DFT results

Task: estimate the DFT (r2SCAN) result for YMn₃AlGa₃O₁₂ (R3̄) (remark: not the ground state).
Answer: atomic volume 9.8 A^3/atom

Q: What does DFT (PBEsol) give for FePtNi₃ (Cm)?
A: The atomic volume is 11.8 A^3/atom.

Q: What does DFT (PBEsol) give for Fe₆In₂SnPb₃ (Imm2) (remark: not the ground state)?
A: The atomic volume is 18.1 A^3/atom.

Q: What does r²SCAN+rVV10 give for SrAl₂Po₄ (I422)?
A: The atomic volume is 35.7 A^3/atom.

Q: What does DFT (r2SCAN) give for RbLiH2Cl4 (I222)?
A: The atomic volume is 22.7 A^3/atom.

Q: What does r²SCAN+rVV10 give for NaFeO₆I (P312)?
A: The atomic volume is 12.0 A^3/atom.

Task: estimate the DFT (r2SCAN) result for Ta16Cu2Au2AlGa3 (I422).
Answer: atomic volume 17.0 A^3/atom

Task: estimate the MACE-MPA-0 (machine-learned potential) result for Ba₂MgAl₂As₄ (C2/m).
Answer: atomic volume 26.2 A^3/atom

Task: estimate the PET-OMat-S (machine-learned potential) result for RuPt (P4/mmm).
Answer: atomic volume 14.6 A^3/atom

Task: estimate the r²SCAN+D3(BJ) result for Zn₂Al₇ (P3̄1m).
Answer: atomic volume 15.4 A^3/atom

Q: What does PET-OMat-S+D3(BJ) (machine-learned potential) give for ZnHgIn₈Sb₈Se₂ (Cm)?
A: The atomic volume is 33.4 A^3/atom.

Task: estimate the DFT (PBEsol) result for Mo₃MnAl₂C₂ (Cm).
Answer: atomic volume 12.5 A^3/atom

Q: What does DFT (PBEsol) give for RbScF₂Cl₂ (P4/mmm)?
A: The atomic volume is 22.8 A^3/atom.

Task: estimate the rVV10 result for RhTeBr (P2₁/m).
Answer: atomic volume 25.1 A^3/atom

Task: estimate the HISS result for Ca₄Cd₃Ag (Im3̄m).
Answer: atomic volume 28.4 A^3/atom

Q: What does BEEF-vdW give for W₃Pt (Pm3̄n)?
A: The atomic volume is 16.1 A^3/atom.